ZrSiO4 in I41/amd, +1% biaxial strain in the (110) plane / HSEsol / theoretical bandgap 6.37 eV; vs measured: unstrained ZrSiO4 (body-centred tetragonal, I41/amd): band gap 6.5 eV (approximate)
BaFeS2O8 in P-3m1, +0.75% uniaxial strain along [0001] / r2SCAN meta-GGA / mean atomic volume 14.5 Å3/atom